Q: What does r2SCAN give for Sc-substituted polar orthorhombic HfO2 with Sc on 6.25% of cation sites, having compensating vacancies on 1.56% and uncompensated vacancies on 3.12% of its O sites (zero stress, single Hf30Sc2O61 SQS, homogeneous polarization switching via Pbcm, O ions crossing the cation planes) (remark: not checked against measurements)?
A: The activation barrier for ferroelectric switching is 178.6 meV per formula unit, the energy of the switched state referenced to the as-built state, dopants staying on the same sites is 16.4 meV per formula unit and the ½ΔP on switching, c-axis component is 68.6 μC/cm2.

Task: estimate the r2SCAN+rVV10 result for wurtzite GaN alloyed with B at 4.17% of the cation sites ((0001) film, -3% biaxial strain, Ga46B2N48 SQS cell, homogeneous polarization switching via the h-BN-like structure) (remark: not checked against measurements).
Answer: activation barrier for ferroelectric switching 645.8 meV per formula unit and energy of the switched state referenced to the as-built state, dopants staying on the same sites 0.0 meV per formula unit